When an ordered monolayer of the thiol C4H10S (R-SH → RS* + ½ H2, R = butyl) on bare CoSi2(111), ending in a Si-Co-Si trilayer is calculated with BEEF-vdW on rev-vdW-DF2 geometries (remark: not checked against measurements; a small difference, which magnifies errors), the reaction energy per added molecule (on going from 3.28 to 4.10 per nm², negative if favourable) is -0.7 eV and the reaction energy per added molecule (on going from 4.10 to 5.47 per nm², negative if favourable) is 0.8 eV.

When Cr migration by the vacancy mechanism in ZrSi2 (space group Cmcm) (on Zr's site, paired with a vacancy of Zr, axes c < a < b) is calculated with r2SCAN meta-GGA (remark: this method missed its lab check; may not be converged with the cell's size; an upper bound), the activation energy of diffusion at a fixed vacancy concentration is 3.99 eV.